DFT results

Compound; System; Method; Remark; Result
α-cristobalite SiO2(101) surface with 4.9 single silanol groups/nm²; "reaction Si-O-H* + GaMe3 → Si-O-GaMe2* + CH4 (next cycle's ligand exchange; following O-H* + SiCl4 → O-SiCl3* + HCl and then O-SiCl3* + H2O → O-SiCl2(OH)* + HCl and then O-SiCl2(OH)* + H2O → O-SiCl(OH)2* + HCl and then O-SiCl(OH)2* + H2O → O-Si(OH)3* + HCl; the grafted Si is bonded to one O of the surface), simulation box cross-sectional area: 1.63 nm2"; r2SCAN+rVV10; this method missed its lab check on barriers; "activation energy from the adsorbed state 0.75 eV; transition-state energy relative to the separated reactants -0.10 eV; reverse barrier height measured from the adsorbed product state 1.52 eV; maximum rise in energy from any state to a later one on the full reaction and desorption profile 0.75 eV"
Ge(100)-(2×1), with one Br on each dimer atom; "etch step (*Ge)2GeBr2 → the surface without it + GeBr2(g) (GeBr2 leaving; once the site has reacted with 1 Br2), 1.28 nm² cell"; r2SCAN+rVV10; "this method missed its lab check on barriers; a lower path may exist; includes the strain of a crowded layer; one ligand starts as a bridge to another atom; other bonds change too"; "activation energy barrier 0.67 eV; activation energy of the reverse reaction starting from the adsorbed products 0.56 eV; largest forward energy span between any two states of the reaction profile, including desorption 0.67 eV"